With GGA-PBEsol, we obtain for HfZrTiN₃ (P3m1) (+2.25% (0001) biaxial strain) a density of states within about 0.2 eV of the Fermi energy of 0.351 states/eV per atom, an E(ε) − E(0) of 15.47 meV per atom and a mean in-plane stress σ∥ (positive = tensile) of 10.24 GPa.
With GGA-PBE, we obtain for Ru₃PtIrSi₅ (P4mm) a density of states within about 0.2 eV of the Fermi energy of 0.377 states/eV per atom.
Calculations on LaBiFe₂O₆ (P4/mmm) with GGA-PBEsol yield a density of states within about 0.2 eV of the Fermi energy of 0.502 states/eV per atom, a spin polarization P close to the Fermi level of -66.22 % and a maximum spin magnetic moment on a single atom of 2.505 μ_B.
Calculations on In₃Ga₂NSb₄ (R3m) with GGA-PBE yield a density of states within about 0.2 eV of the Fermi energy of 0.143 states/eV per atom.
With GGA-PBEsol, we obtain for LiNiP (P4/nmm) a density of states within about 0.2 eV of the Fermi energy of 0.689 states/eV per atom.
Calculations on LiMg₂Zn (Fm3̄m) with vdW-DF-C09 yield a density of states within about 0.2 eV of the Fermi energy of 0.247 states/eV per atom, a mean carrier speed at the Fermi energy of 11.22 10⁵ m/s, a GH of 39.03 GPa, an E_Hill of 93.47 GPa, a C11 of 76.54 GPa and a C12 of 38.96 GPa.
With GGA-PBE, we obtain for Ga₄Sb₃P (P4̄3m) a density of states within about 0.2 eV of the Fermi energy of 0.020 states/eV per atom.
With WC, we obtain for Ti3Sn (Pm-3m) a density of states within about 0.2 eV of the Fermi energy of 1.371 states/eV per atom, a GH of 34.75 GPa, an E_Hill of 95.32 GPa, a C11 of 132.0 GPa, a C12 of 119.4 GPa and a C44 of 87.83 GPa.